Relaxed structures from a DFT study of the etch step *Ti + *OH + HCl(g) → *Ti-Cl + H2O(g) (HCl turning OH into H2O, with its Cl going to Ti; once the site has reacted with 1 HCl) on bare tetragonal SrTiO3(001), TiO2-ended

They can include metastable forms and reference structures, such as a clean host or a free molecule. Learned potentials proposed many of the starting structures, and made any amorphous part.

A slab (Cl2O63Sr16Ti24), relaxed in r2SCAN+rVV10 with the first 40 atoms held:
105
Lattice="11.0046 0 0 0 11.0046 0 0 0 25" pbc="T T F"
O 1.368 1.44 6.019
O 4.113 1.425 6.011
O 6.871 1.44 6.019
O 9.615 1.425 6.011
O 1.376 4.192 6.007
O 4.133 4.176 6
O 6.878 4.192 6.007
O 9.636 4.176 6
O 1.368 6.943 6.019
O 4.113 6.928 6.011
O 6.871 6.943 6.019
O 9.615 6.928 6.011
O 1.376 9.694 6.007
O 4.133 9.679 6
O 6.878 9.694 6.007
O 9.636 9.679 6
Ti 2.747 2.672 6.094
Ti 8.249 2.672 6.094
Ti 5.495 5.42 6.092
Ti 10.997 5.42 6.092
Ti 2.747 8.175 6.094
Ti 8.249 8.175 6.094
Ti 5.495 10.922 6.092
Ti 10.997 10.922 6.092
Sr -0.001 2.709 7.84
Sr 5.502 2.709 7.84
Sr 2.739 5.46 7.839
Sr 8.241 5.46 7.839
Sr -0.001 8.211 7.84
Sr 5.502 8.211 7.84
Sr 2.739 10.963 7.839
Sr 8.241 10.963 7.839
O 5.492 0.015 7.94
O 10.994 0.015 7.94
O 2.755 2.787 7.94
O 8.258 2.787 7.94
O 5.492 5.518 7.94
O 10.994 5.518 7.94
O 2.755 8.29 7.94
O 8.258 8.29 7.94
O 1.498 1.305 9.816
O 6.972 6.794 9.797
O 6.978 1.307 9.863
O 4.237 1.49 9.907
O 9.725 1.496 9.889
Ti 2.705 2.694 9.903
Ti 8.234 2.691 9.885
O 1.302 4.058 9.912
O 6.799 4.061 9.907
O 9.549 4.235 9.919
Ti 5.473 5.474 9.884
Ti 10.961 5.458 9.89
O 1.476 6.801 9.866
O 4.222 6.984 9.895
O 9.724 6.985 9.886
Ti 2.697 8.221 9.878
Ti 8.211 8.204 9.884
O 1.305 9.542 9.887
O 6.797 9.555 9.874
O 4.047 9.74 9.934
Ti 5.464 10.971 9.887
O 4.052 4.231 9.994
O 9.545 9.72 10.017
Ti 10.976 10.98 10.012
O 5.57 0.005 11.835
O 0.147 0.125 11.839
O 8.252 2.721 11.849
O 0.014 5.55 11.838
O 8.1 8.101 11.841
O 2.731 8.236 11.847
Sr 8.232 0.007 11.928
O 2.649 2.623 11.904
Sr 5.513 2.748 11.886
Sr 8.232 5.464 11.896
Sr 2.709 5.561 11.888
O 5.592 5.6 11.856
Sr 5.426 8.297 11.876
Sr 10.972 8.254 11.882
Sr 2.704 10.987 11.924
Sr 10.961 2.72 11.956
O 9.586 9.557 13.485
Ti 5.416 0.02 13.678
O 9.709 1.294 13.739
O 4.195 1.385 13.679
Ti 8.164 2.745 13.703
Ti 2.847 2.955 13.72
O 1.452 4.142 13.694
O 4.2 4.14 13.73
O 6.929 4.088 13.749
O 9.699 4.099 13.749
Ti 10.91 5.519 13.683
Ti 5.494 5.628 13.684
Ti 8.124 8.226 13.672
Ti 2.622 8.29 13.695
O 1.364 9.647 13.727
O 4.144 9.65 13.733
O 6.942 1.347 13.803
O 1.415 6.895 13.799
O 4.171 6.874 13.76
O 9.656 6.857 13.763
O 6.901 9.574 13.772
O 6.915 6.818 13.931
Ti 10.72 10.809 14.08
Cl 1.578 1.454 15.047
Cl 10.349 10.355 16.268
